Q: What does r2SCAN give for L21 AlPd$_{2}$Sc?
A: The density is 7.41 g/cm³, the energy relative to competing phases is -34 meV/atom, the crystal binding energy relative to isolated atoms is 4.92 eV/atom and the DOS at E$_{F}$ is 0.46 per eV per atom.

Task: estimate the r²SCAN+U result for MnCa$_{3}$O$_{4}$ [No. 12].
Answer: density 3.81 g/cm³ and energy relative to competing phases 20 meV/atom